ZnO, H migration by the interstitial mechanism, wurtzite, charge +1 by CCSD(T) embedded in RPA+ (remark: this method missed its lab check) -> migration barrier (in all three dimensions) 0.75 eV